Simulation summary

A (001) film of Fe4Al3 (about 10 Å thick ({100} on the underlying cubic axes)) was studied in DFT (r2SCAN), where its net magnetization equals 1.32 μB per atom.
a (311)-oriented L12 CrPt3 surface (4.7 Å thick layer) was studied in HISS, where its net magnetization equals 0.92 μB per atom.
Within DFT (r2SCAN), orthorhombic ordered CuFeCoSn0.5Ge1.5 (Pmm2) is found to have a net magnetization of 0.41 μB per atom.
a (11-20)-oriented trigonal Ru-Ag-Cu compound RuAgCu2 surface (P3m1) (5.3 Å thick layer) was studied in DFT (PBEsol), where its net magnetization equals 0.00 μB per atom.
Within DFT (r2SCAN), the (001) surface of Mn2Ge (I4/mmm) (12.3 Å film) is found to have a net magnetization of 1.64 μB per atom.
a (110)-oriented tetragonal magnesium copper oxide Mg4CuO5 surface (I4/mmm) (8.4 Å thick layer) was studied in DFT (LDA), where its net magnetization equals 0.05 μB per atom.
Within DFT (PBEsol), a (110)-oriented tetragonal cobalt aluminum silicide Co3Al2Si surface (P4/mmm) (5.9 Å thick layer) is found to have a net magnetization of 0.02 μB per atom.
Within optB86b-vdW, YMn2Si2 (I4/mmm) is found to have a net magnetization of 0.67 μB per atom.
Within DFT (PBEsol), a (100)-oriented tetragonal cesium gold manganese bromide Cs2AuMnBr6 surface (I4/mmm) (15.4 Å thick layer) is found to have a net magnetization of 0.40 μB per atom.
A (100) thin film of Ti-Mo-Al compound TiMo2Al2 (about 10 Å thick, orientation given in the ordered crystal's axes, with cobalt in place of the outermost aluminum) was studied in optB88-vdW, where its net magnetization equals 0.18 μB per atom.
Within DFT (r2SCAN), orthorhombic manganese hafnium tungsten oxide Mn2HfWO8 (Cmmm) (remark: not the ground state) is found to have a net magnetization of 0.67 μB per atom.
CoNi3Cu2 (P3m1) was studied in hybrid DFT (HSE06) (remark: doubtful: the cells may be in different spin or electronic states, so their differences needn't come from the stated change), where its net magnetization equals 0.79 μB per atom.
tetragonal Y-Co-In compound Y2Co2In (P4/mbm) was studied in DFT (PBEsol) (remark: doubtful), where its net magnetization equals 0.14 μB per atom.
Within r2SCAN+D3(BJ), monoclinic ordered Hf0.5Ti0.5Br2.5I0.5 (Cm) is found to have a net magnetization of 0.25 μB per atom.
Within PBEsol+SOC, a (100)-oriented tetragonal Mn-Ni compound MnNi3 surface (I4/mmm) (3.5 Å thick layer) (remark: not the ground state) is found to have a net magnetization of 1.48 μB per atom.
monoclinic Co-Ni-Cu-Ru compound Co4Ni4CuRu5 (Pm) was studied in DFT (PBEsol), where its net magnetization equals 0.32 μB per atom.
Within DFT (r2SCAN), UFe2P2 (I4/mmm) (remark: doubtful) is found to have a net magnetization of 0.23 μB per atom.
a (010)-oriented monoclinic manganese tantalum oxide Mn2Ta2O7 surface (C2/m) (8.9 Å thick layer) was studied in r2SCAN+rVV10 (remark: not the ground state), where its net magnetization equals 0.91 μB per atom.
monoclinic Fe-Co-Ni-Pd compound Fe2Co8Ni5Pd (Cm) was studied in BEEF-vdW, where its net magnetization equals 1.39 μB per atom.
Within HISS, a (001) thin film of Co-Ni compound Co5Ni2 (film thickness ~11 Å, {210}-oriented with respect to the parent cubic axes, Fe in place of the outermost Co) (remark: doubtful: the run may have ended in a false, metastable or unconverged electronic or spin state) is found to have a net magnetization of 1.83 μB per atom.
Within hybrid DFT (HSE06), a (111)-oriented cubic Eu-Pd compound EuPd3 surface (Pm-3m) (9.5 Å thick layer) is found to have a net magnetization of 1.66 μB per atom.
tetragonal Fe-Zn compound FeZn3 (I4/mmm) was studied in GAM, where its net magnetization equals 0.54 μB per atom.
a (110)-oriented cubic Mn-Ni-Sn compound MnNiSn surface (F-43m) (8.2 Å thick layer) was studied in DFT (PBEsol), where its net magnetization equals 1.30 μB per atom.
A (10-10) thin film of Mg-Eu compound Mg2Eu (~11 Å thick, outermost Eu replaced by Ca) was studied in hybrid DFT (HSE06), where its net magnetization equals 1.28 μB per atom.
trigonal Co-Ni-Al compound Co2NiAl3 (P3m1) was studied in hybrid DFT (HSE06), where its net magnetization equals 0.53 μB per atom.
tetragonal Co-Ni compound Co4Ni (I4/m) was studied in DFT (PBEsol), where its net magnetization equals 1.41 μB per atom.
Fe6PdNi5 (Cmmm) was studied in hybrid DFT (HSE06), where its net magnetization equals 1.83 μB per atom.
The (001) surface of AmI2 (P21/c) (11.4 Å film) was studied in DFT (PBEsol), where its net magnetization equals 2.33 μB per atom.
a (11-20)-oriented trigonal cesium yttrium manganese bromide CsYMnBr6 surface (P312) (3.5 Å thick layer) was studied in HISS, where its net magnetization equals 0.56 μB per atom.
Within hybrid DFT (HSE06), monoclinic vanadium niobium oxide VNbO4 (C2/c) is found to have a net magnetization of 0.33 μB per atom.
Within r2SCAN+rVV10, a (100)-oriented tetragonal magnesium manganese oxide Mg3MnO4 surface (I4/mmm) (6.4 Å thick layer) (remark: not the ground state) is found to have a net magnetization of 0.62 μB per atom.
TbSeO3Cl (Pnma) was studied in DFT (PBEsol), where its net magnetization equals 1.00 μB per atom.